Simulation summary

Within RPBE//r²SCAN+rVV10, the reaction SiH4(g) + NH2* → NH(SiH3)* + H2(g) (exchange with a surface group; the two bonds swap partners) at a surface Al atom on otherwise clean AlN(10-10) surface (with an H-terminated N neighbour, 1.23 nm² supercell) (remark: not checked against measurements; other bonds change too) is found to have an energy change on going from the separated reactants to the separated products of -0.40 eV, an energy change from separated reactants to products still adsorbed on the surface of -0.44 eV and an energy required to desorb the gaseous product of 0.04 eV.
the reaction cyclo[CCH(O)CHCHCH]* → cyclo[C(O)CCHCHCH]* + H* on Cu(111) was studied in rev-vdW-DF2 (remark: not checked against measurements), where its Δ_rE for separately adsorbed species equals -0.24 eV.
The reaction Te-O + HF → Te-F + H-O of one molecule with one Te-O bond in non-crystalline TeO2 (site selected as typical, Te–O distance 2.13 Å, first shell of 4 O for the attacked Te and 2 Te for the leaving O, Te–O–Te = 132°) was studied in rev-vdW-DF2 on r²SCAN+rVV10 geometries (remark: the same calculation in r2SCAN+rVV10 missed its lab check on reaction energies; a learned potential made the glass; other bonds change too; the molecule splits at another bond first; the attacked bond doesn't fully break), where its ΔE_r with respect to the isolated gas molecule and the empty glass host (exothermic if < 0) equals -0.06 eV.
Within RPBE//rev-vdW-DF2, CH2CH(CH2)NC(CH3)NC(CH2)CH2(a) → CH3CNCH(CH2)CH2(a) + CH2C(CH2)N(a) at the Al-terminated NiAl(100) surface (remark: not checked against measurements) is found to have a Δ_rE for separately adsorbed species of -0.83 eV.